Calculated properties

formula; symmetry; case; method; calculated E_gap [eV]; expt.
SrSeO4; P21/c; on the r2SCAN structure; HISS; 7.1; -
LaCuOTe; #129; on the r2SCAN structure; HSE06; 2.2; band gap = 2.3 eV (ZrCuSiAs type)